Q: What does r2SCAN+rVV10 give for an unsupported (010) nanosheet comprising 6 cationic layers of antipolar Pbca-Hf$_{0.5}$Zr$_{0.5}$O$_{2}$ (Miller indices referred to a 10.0 × 5.2 × 5.1 Å cell, alternating Hf and Zr planes, 2 HF adsorbed per 51 Å² cell on each surface) (remark: not checked against measurements; sensitive to the arrangement of H)?
A: The magnitude of the difference between its faces' vacuum levels is 0.08 eV.

Task: estimate the r2SCAN on r2SCAN+rVV10 geometries result for a free-standing (110) slab of monoclinic (P21/c) HfO$_{2}$ with 8 cation layers (with 3 adsorbed HCl per face in a 38 Å² surface unit cell) (remark: not checked against measurements; sensitive to the arrangement of H).
Answer: magnitude of the difference between its faces' vacuum levels 0.01 eV